crystal, case, functional, remark, result
Si-O bond-breaking reaction between H2O and Si(OH)F2-OH in liquid water, "3 further explicit waters, in pure water, an alternative to the lowest path found, associative path", PBE0-D3(BJ)/SMD//B3LYP-D4, this method missed its lab check; the vibrations don't confirm a saddle, Gibbs energy barrier at 25 °C (largest rise from the reactants or any minimum reached first) 67.4 kJ/mol
interstitial H in amorphous In-Ga-Zn-O with an In:Ga:Zn atomic ratio of 1:3:2, -, HSE06, a learned potential made the glass; not checked against measurements; the RPA puts such levels lower in energy, "standard deviation over sites of the transition level (+1/-1, counting only the hydride at -1) 0.11 eV"
"initially bare α-quartz SiO2(0001), closed by siloxane bridges, after adsorbing 1.4 HF per nm²", 1.44 nm² cell, r2SCAN+rVV10, "a rebuilt layer, which a real surface needn't reach; from a provisional projection", mean F-Si ICOHP (added F bonded to 1 Si) -9.27 eV; mean F-Si bond order ICOBI (added F bonded to 1 Si) 0.70
Si(100)-(2×1):I with one I per dimer atom, "etch step (*Si)2(*SiI)SiI + I2(g) → (*Si)(*SiI)SiI2 + *SiI (I2 breaking the Si-Si back bond), 1.18 nm² cell", RPBE//r2SCAN+rVV10, not checked against measurements; includes the strain of a crowded layer, adsorption energy before reaction (negative if bound) 0.02 eV